DFT results

thermal ALD of Mo3Si on Si-terminated Mo3Si(110) from MoBr4, then SiHCl3, then H2, doses: 10 Pa for 2 s then 100 Pa for 10 s then 100 Pa for 10 s, with 5 s purges by a mean-field microkinetic model on rev-vdW-DF2 (worse than guessing on published processes) (remark: this model missed its lab check; growth from the precursor alone may be false; the precursor may go on decomposing, so the real window may end far lower; the film may be impure) -> low-temperature edge of the ALD window for temperatures scanned from 50 to 400 °C 150 °C, upper temperature limit of the ALD window (scanned from 50 to 400 °C) 175 °C
Ru-on-Ru(0001) ALD (thermal, first reactant Ru(cod)(CO)3, second O2, third H2), doses: 10 Pa for 2 s then 100 Pa for 10 s then 100 Pa for 10 s, with 5 s purges, cod: 1,5-cyclooctadiene by a mean-field microkinetic model on rev-vdW-DF2 (worse than guessing on published processes) (remark: this model missed its lab check; the model has no sink for the precursor's carbon, so any that stays limits growth; rests on which adsorbates are assumed to crowd each other; the precursor may go on decomposing, so the real window may end far lower; the film may be impure; near this end, the cycles swing, perhaps falsely, and their mean is taken) -> low-temperature edge of the ALD window for temperatures scanned from 50 to 400 °C 300 °C
thermal ALD process for MoSi2 with MoF6 as the first precursor and Si2H6 as the second reactant on Si-terminated tetragonal MoSi2(112), doses: 10 Pa for 2 s then 100 Pa for 10 s, with 5 s purges by a mean-field microkinetic model on r2SCAN+rVV10//rev-vdW-DF2 (worse than guessing on published processes) (remark: this model missed its lab check; some by-products' volatility is assumed; saturation is unsure, as dense layers rebuild the surface; a dose's limit may be the assumed depth at some temperatures) -> low-temperature edge of the ALD window for temperatures scanned from 50 to 400 °C 275 °C, upper temperature limit of the ALD window (scanned from 50 to 400 °C) 400 °C
thermal ALD of Rh on Rh(211) from RhCp(CO)2, then N2H4, doses: 10 Pa for 2 s then 100 Pa for 10 s, with 5 s purges by a mean-field microkinetic model on r2SCAN+rVV10//rev-vdW-DF2 (worse than guessing on published processes) (remark: this model missed its lab check; every site acts as a step edge in the model; the precursor already loosens a ligand as it lands; the model has no sink for the precursor's carbon, so any that stays limits growth; the slab's lower magnetic state isn't used) -> low-temperature edge of the ALD window for temperatures scanned from 50 to 400 °C 350 °C
AB-type thermal ALD process for CoSi2 on Si-terminated CoSi2(111) (A = Co(tmeda)Cl2, B = Si2H6), doses: 10 Pa for 2 s then 100 Pa for 10 s, with 5 s purges, tmeda: tetramethylethylenediamine by a mean-field microkinetic model on optB88-vdW//rev-vdW-DF2 (worse than guessing on published processes) (remark: this model missed its lab check; growth from the precursor alone may be false; the precursor already loosens a ligand as it lands; the model has no sink for the precursor's carbon, so any that stays limits growth; some by-products' volatility is assumed; saturation is unsure, as dense layers rebuild the surface; a dose's limit may be the assumed depth at some temperatures) -> low-temperature edge of the ALD window for temperatures scanned from 50 to 400 °C 100 °C
thermal Ir ALD on Ir(111) with (EtCp)Ir(CHD) as the precursor, O2 as the first co-reactant and H2 as the second, doses: 10 Pa for 2 s then 100 Pa for 10 s then 100 Pa for 10 s, with 5 s purges, chd: 1,3-cyclohexadiene by a mean-field microkinetic model on rev-vdW-DF2 (worse than guessing on published processes) (remark: this model missed its lab check; the model has no sink for the precursor's carbon, so any that stays limits growth; rests on which adsorbates are assumed to crowd each other; the precursor may go on decomposing, so the real window may end far lower; the film may be impure) -> low-temperature edge of the ALD window for temperatures scanned from 50 to 400 °C 275 °C
thermal atomic layer deposition of NiSi2 from nickelocene and then SiH3Cl on the silicon-terminated NiSi2(111) surface, doses: 10 Pa for 2 s then 100 Pa for 10 s, with 5 s purges by a mean-field microkinetic model on rev-vdW-DF2 (worse than guessing on published processes) (remark: this model missed its lab check; growth from the precursor alone may be false; the model has no sink for the precursor's carbon, so any that stays limits growth; some by-products' volatility is assumed; saturation is unsure, as dense layers rebuild the surface; the precursor may go on decomposing, so the real window may end far lower; the film may be impure; a dose's limit may be the assumed depth at some temperatures) -> low-temperature edge of the ALD window for temperatures scanned from 50 to 400 °C 300 °C
thermal ALD of Mo on Mo(110) from MoHCp(CO)3, then O3, then H2, doses: 10 Pa for 2 s then 100 Pa for 10 s then 100 Pa for 10 s, with 5 s purges by a mean-field microkinetic model on optB88-vdW//rev-vdW-DF2 (worse than guessing on published processes) (remark: this model missed its lab check; the model has no sink for the precursor's carbon, so any that stays limits growth; saturation is unsure, as dense layers rebuild the surface) -> low-temperature edge of the ALD window for temperatures scanned from 50 to 400 °C 375 °C
thermal ALD of TiSi2 on Si-terminated C49-TiSi2(021) (axes a < c < b) from TiBr4, then SiH4, then H2, doses: 10 Pa for 2 s then 100 Pa for 10 s then 100 Pa for 10 s, with 5 s purges by a mean-field microkinetic model on r2SCAN+rVV10//rev-vdW-DF2 (worse than guessing on published processes) (remark: this model missed its lab check; some by-products' volatility is assumed) -> low-temperature edge of the ALD window for temperatures scanned from 50 to 400 °C 325 °C, upper temperature limit of the ALD window (scanned from 50 to 400 °C) 400 °C
RhAl thermal ALD on Al/Rh-terminated RhAl(110) using sequential pulses of [RhCl(CO)2]2, AlI3 and H2, doses: 10 Pa for 2 s then 100 Pa for 10 s then 100 Pa for 10 s, with 5 s purges by a mean-field microkinetic model on RPBE//rev-vdW-DF2 (worse than guessing on published processes) (remark: this model missed its lab check; growth from the precursor alone may be false; the model has no sink for the precursor's carbon, so any that stays limits growth) -> low-temperature edge of the ALD window for temperatures scanned from 50 to 400 °C 225 °C
thermal ALD of TaSi2 on Si-terminated TaSi2(10-12) using TaI5 and then Si2H6, doses: 10 Pa for 2 s then 100 Pa for 10 s, with 5 s purges by a mean-field microkinetic model on RPBE//rev-vdW-DF2 (worse than guessing on published processes) (remark: this model missed its lab check; growth from the precursor alone may be false; saturation is unsure, as dense layers rebuild the surface) -> low-temperature edge of the ALD window for temperatures scanned from 50 to 400 °C 350 °C, upper temperature limit of the ALD window (scanned from 50 to 400 °C) 400 °C
thermal ALD of IrAl on Al/Ir-terminated IrAl(110) from Ir(C2H4)2Cp, then Al(N(CH3)2)3, then H2, doses: 10 Pa for 2 s then 100 Pa for 10 s then 100 Pa for 10 s, with 5 s purges by a mean-field microkinetic model on rev-vdW-DF2 (worse than guessing on published processes) (remark: this model missed its lab check; the model has no sink for the precursor's carbon, so any that stays limits growth; rests on which adsorbates are assumed to crowd each other; the precursor may go on decomposing, so the real window may end far lower; the film may be impure) -> low-temperature edge of the ALD window for temperatures scanned from 50 to 400 °C 300 °C